Simulation summary

Task: estimate the r2SCAN result for Sc6IrTe2 (No. 189).
Answer: electrons per atom (filled shells, Sc 3d) 1.9, band centre from the Fermi level (filled shells, Sc 3d) -1.74 eV, electrons per atom (filled shells, Ir 5d) 8.1, band centre from the Fermi level (filled shells, Ir 5d) -3.18 eV, electrons per atom (filled shells, Te 5s) 1.7 and band centre from the Fermi level (filled shells, Te 5s) -12.84 eV

Task: estimate the r2SCAN result for K2CeO3 (No. 12).
Answer: electrons per atom (filled shells, K 3p) 6.0, band centre from the valence band top (filled shells, K 3p) -12.04 eV, electrons per atom (filled shells, Ce 5d) 1.5, band centre from the valence band top (filled shells, Ce 5d) -1.66 eV, electrons per atom (filled shells, Ce 4f) 0.9 and band centre from the valence band top (filled shells, Ce 4f) -0.53 eV

Task: estimate the r2SCAN result for Y2IrIn8 (No. 123).
Answer: electrons per atom (filled shells, In 5p) 2.0 and band centre from the Fermi level (filled shells, In 5p) -3.40 eV

Q: What does r2SCAN give for LaMgAg4Al2 (No. 166)?
A: The electrons per atom (filled shells, La 5d) is 2.2, the band centre from the Fermi level (filled shells, La 5d) is -1.73 eV, the electrons per atom (filled shells, La 4f) is 0.1, the band centre from the Fermi level (filled shells, La 4f) is -1.86 eV, the electrons per atom (filled shells, Ag 4d) is 9.8 and the band centre from the Fermi level (filled shells, Ag 4d) is -5.42 eV.